Task: estimate the LC-ωPBE-D3(BJ)/SMD//B3LYP-D4 with no outer waters result for the reaction [Al(H2O)6]³⁺ + C8H4O4²⁻ ⇌ [Al(C8H4O4)(H2O)4]⁺ + 2 H2O in aqueous solution (ligand, in any protonation state: phthalate) (remark: the same calculation in ωB97M-V/SMD missed its lab check; the method's mean absolute error on like measurements is 10.4 log units).
Answer: log10 of the binding constant at 25 °C 22.0

Task: estimate the r2SCAN-D4/SMD//B3LYP-D4 with no outer waters result for the aqueous equilibrium [Cr(H2O)6]³⁺ + Br⁻ ⇌ [CrBr(H2O)5]²⁺ + H2O (remark: the same calculation in ωB97M-V/SMD missed its lab check; the method's mean absolute error on like measurements is 10.1 log units).
Answer: log10 of the binding constant at 25 °C 9.1

Task: estimate the ωB97M-V/SMD//B3LYP-D4 with 12 explicit outer waters plus a DLPNO-CCSD(T) correction found without them result for the aqueous equilibrium [Co(C2H4NO2)(H2O)4]²⁺ + C2H4NO2⁻ ⇌ [Co(C2H4NO2)2(H2O)2]⁺ + 2 H2O (ligand, in any protonation state: glycinate) (remark: the same calculation in ωB97M-V/SMD missed its lab check; the method's mean absolute error on like measurements is 2.3 log units).
Answer: log10 of the binding constant at 25 °C 12.7

Q: What does DLPNO-CCSD(T)/CBS//B3LYP-D4 plus ωB97M-V/SMD solvation with no outer waters give for the aqueous complex-formation reaction Cu(H2O)4⁺ + C5H10NO2S⁻ = Cu(C5H10NO2S)(H2O)2⁰ + 2 H2O (ligand, in any protonation state: L-methioninate) (remark: the same calculation in ωB97M-V/SMD missed its lab check; the method's mean absolute error on like measurements is 9.5 log units)?
A: The log10 of the binding constant at 25 °C is 14.1.

Q: What does r2SCAN-D4/SMD//B3LYP-D4 with no outer waters give for the aqueous complexation reaction [Rh(H2O)6]³⁺ + C2H3O2⁻ = [Rh(C2H3O2)(H2O)5]²⁺ + H2O (ligand, in any protonation state: acetate) (remark: the same calculation in ωB97M-V/SMD missed its lab check; the method's mean absolute error on like measurements is 10.1 log units)?
A: The log10 of the binding constant at 25 °C is 19.8.

Task: estimate the PBE0-D3(BJ)/SMD//B3LYP-D4 with no outer waters result for complex formation in water (HPO4²⁻ + [Mo(H2O)6]³⁺ ⇌ [Mo(HPO4)(H2O)5]⁺ + H2O) (ligand, in any protonation state: phosphate) (remark: the same calculation in ωB97M-V/SMD missed its lab check; the method's mean absolute error on like measurements is 10.0 log units).
Answer: log10 of the binding constant at 25 °C 25.3

Q: What does ωB97M-V/C-PCM//B3LYP-D4 with no outer waters give for the reaction of [VO(H2O)5]²⁺ with NO3⁻ in water to give [VO(NO3)(H2O)4]⁺ and H2O (ligand, in any protonation state: nitrate) (remark: the same calculation in ωB97M-V/SMD missed its lab check)?
A: The log10 of the binding constant at 25 °C is 7.0.

Q: What does ωB97M-V/SMD//B3LYP-D4 with 12 explicit outer waters give for the equilibrium [Ru(H2O)6]²⁺ + C10H12N2O8⁴⁻ ⇌ [Ru(C10H12N2O8)(H2O)]²⁻ + 5 H2O in aqueous solution (ligand, in any protonation state: ethylenediaminetetraacetate) (remark: this method missed its lab check; the method's mean absolute error on like measurements is 2.5 log units; a structure keeps a stray imaginary mode)?
A: The log10 of the binding constant at 25 °C is 39.4 and the standard Gibbs energy of reaction at 25 °C is -224.6 kJ/mol.

Q: What does PBE0-D3(BJ)/SMD//B3LYP-D4 with 12 explicit outer waters give for the reaction of [Cr(CH3N5)(OH)(H2O)4]²⁺ with CH2N5⁻ in water to give [Cr(CH3N5)2(OH)2(H2O)2]⁺ and H2O (ligand, in any protonation state: 5-aminotetrazolate) (remark: the same calculation in ωB97M-V/SMD missed its lab check; the method's mean absolute error on like measurements is 3.3 log units)?
A: The log10 of the binding constant at 25 °C is 4.6.

Task: estimate the PBE0-D3(BJ)/SMD//B3LYP-D4 with 12 explicit outer waters result for the formation of [Cu(C6H5O3)(H2O)4]⁺ from [Cu(H2O)6]²⁺ and C6H5O3⁻ with release of 2 H2O in aqueous solution (ligand, in any protonation state: maltolate) (remark: the same calculation in ωB97M-V/SMD missed its lab check; the method's mean absolute error on like measurements is 3.3 log units).
Answer: log10 of the binding constant at 25 °C 11.7

Task: estimate the PBE0-D3(BJ)/SMD//B3LYP-D4 with no outer waters result for the reaction [V(H2O)6]³⁺ + C4H4O6²⁻ ⇌ [V(C4H4O6)(H2O)4]⁺ + 2 H2O in aqueous solution (ligand, in any protonation state: L-tartrate) (remark: the same calculation in ωB97M-V/SMD missed its lab check; the method's mean absolute error on like measurements is 10.0 log units).
Answer: log10 of the binding constant at 25 °C 22.6

Task: estimate the PBE0-D3(BJ)/SMD//B3LYP-D4 with 12 explicit outer waters result for the formation of [Ba(H2PO4)(H2O)7]⁺ from [Ba(H2O)9]²⁺ and H2PO4⁻ with release of 2 H2O in aqueous solution (ligand, in any protonation state: phosphate) (remark: the same calculation in ωB97M-V/SMD missed its lab check; the method's mean absolute error on like measurements is 3.3 log units).
Answer: log10 of the binding constant at 25 °C -1.1